Calculated properties

Formula & System & Method & Remark & O K-edge absorption onset at a cross section of 0.25 Mb [eV] & Center of mass of the O K-edge XAS spectrum between 528 and 548 eV [eV] & Energy position of peak 1 of 3 in the O K-edge X-ray absorption near-edge structure [eV] & O K-edge NEXAFS peak energy (2nd peak out of 3) [eV] & hν at O K-edge XAS peak 3 of 3 [eV] \\
\hline
a-InGaZnO$_{4}$ at a low density of 5.24 g/cm³ & O atom (neighbours Ga at 1.88 Å (which has 4 O), In at 1.99 Å (4 O), Zn at 2.01 Å (4 O)), defect-free, quenched sample 3, 1 eV broadening, energy scale calibrated to ZnO's measured peak & r²SCAN with a full core hole & such values missed their lab check; a learned potential made the glass & 530.71 & 538.73 & 531.1 & 535.6 & 543.5 \\